{"compound": "TiCrC", "space_group": "R3m", "system": "neutral C vacancy, 36-atom cell, from the pure elements", "method": "HSE06", "remark": "doubtful: it includes the strain energy of another functional's geometry", "E_f [eV]": 1.6}
{"compound": "Al3Cu2Ti5", "space_group": "P-1, triclinic", "system": "V(Cu)[0] defect, 30-atom cell, chemical potentials of the pure elements", "method": "PET-OMAD-S (machine-learned potential)", "E_f [eV]": 1.8}
{"compound": "Ge6Se7Sn2Te", "space_group": "Pm, monoclinic", "system": "Te(i)[0] defect, 32-atom cell, chemical potentials of the pure elements", "method": "LDA", "remark": "doubtful: it includes the strain energy of another functional's geometry", "E_f [eV]": 1.1}
{"compound": "HfS3SnTe", "space_group": "Cm, monoclinic", "system": "S(Te)[0] defect (next to 3 Hf), 24-atom cell, chemical potentials of the pure elements", "method": "optB86b-vdW", "remark": "doubtful: it includes the strain energy of another functional's geometry", "E_f [eV]": -1.3}
{"compound": "ZrPd2P2", "space_group": "P-3m1", "system": "neutral C interstitial, 30-atom cell, from the pure elements", "method": "PBEsol", "E_f [eV]": 2.8}
{"compound": "Ga3Sr2", "space_group": "Cmcm, orthorhombic", "system": "H(i)[0] defect, Sr-rich environment, 50 atoms per supercell", "method": "HSE06", "remark": "doubtful: it includes the strain energy of another functional's geometry", "E_f [eV]": -0.2}
{"compound": "AlIrV6", "space_group": "Pm-3, cubic", "system": "neutral vanadium on the Ir site, 32-atom cell, chemical potentials of the pure elements", "method": "PBEsol", "E_f [eV]": 2.0}
{"compound": "CuRh3Ti2", "space_group": "P-3m1, trigonal", "system": "V(Rh)[0] defect (next to 3 Cu, 6 Rh and 5 Ti), 36-atom cell, chemical potentials of the pure elements", "method": "optB88-vdW", "remark": "doubtful: it includes the strain energy of another functional's geometry", "E_f [eV]": 1.9}
{"compound": "Ba3O4Pt", "space_group": "I4/mmm, tetragonal", "system": "V(Ba)[0] defect (4-fold site), 32-atom cell, chemical potentials of the pure elements", "method": "HSE06", "remark": "doubtful: it includes the strain energy of another functional's geometry", "E_f [eV]": 4.3}
{"compound": "CO5Sc5", "space_group": "C2/m, monoclinic", "system": "V(O)[0] defect (site 1 of 3), 33-atom cell, chemical potentials of the pure elements", "method": "HSE06", "remark": "doubtful: it includes the strain energy of another functional's geometry", "E_f [eV]": 7.0}
{"compound": "Co2Fe3Ga3", "space_group": "R3m, rhombohedral", "system": "Co(Fe)[0] defect (next to 6 Co, 1 Fe and 7 Ga), 48-atom cell, chemical potentials of the pure elements", "method": "r2SCAN", "remark": "doubtful", "E_f [eV]": -0.6}
{"compound": "Bi2Rh3S2", "space_group": "R-3m, rhombohedral", "system": "V(Rh)[0] defect, 28-atom cell, chemical potentials of the pure elements", "method": "r2SCAN", "E_f [eV]": 0.2}